Simulation summary

[HSE06] diamond cubic silicon, interstitial ruthenium, charge -1, spin 1/2, about D2d symmetry, nucleus: Si with 4 Si at 2.35 to 2.36 Å, 4.48 Å from the atom with the most spin, mean of 4 alike (remark: the isotropic part lacks core polarization): ²⁹Si A-tensor principal component of least magnitude = 3.13 MHz, median-magnitude eigenvalue of A(²⁹Si) = 4.47 MHz, ²⁹Si principal hyperfine coupling constant of largest magnitude = 4.48 MHz
[r²SCAN] interstitial K in borosilicate glass at 4 B : 15 Si, Fermi level at the middle of the band gap (remark: not checked against measurements; the glass is a bond-switching model): charge state with the lowest formation energy = 1 e
[LAK on r²SCAN geometries] amorphous InGaZnO4 of low density (4.75 g/cm³), O atom (bonded to 3 In; 3.19 Å from the defect) at an O vacancy holding one H (charge +1; as H on metal; the missing O was bonded to 2 In and 1 Ga; nearest metals Ga at 1.8 Å, In at 2.3 Å, In at 2.7 Å, Zn at 3.2 Å and In at 3.5 Å) (remark: such values missed their lab check; a learned potential made the glass): NQCC C_Q for ¹⁷O = 3.71 MHz
[r²SCAN on r²SCAN+rVV10 geometries] amorphous SiBCN with 8 at.% H (Si28B24N54C8H10 model), reaction B-C + HF → B-F + H-C of one molecule with one B-C bond, one 1.55 Å B-C bond singled out for a low TS, attacked B center bearing 2 N and 1 C, outgoing C attached to 3 B and 1 Si with its other bonds 93°, 99° and 105° from the one that breaks (remark: the same calculation in r2SCAN+rVV10 missed its lab check on reaction energies; the glass is a bond-switching model; this glass's gap and easiest reactions may be those of defects): energy of reaction from the separated gas molecule and glass, negative when energetically favored = -0.44 eV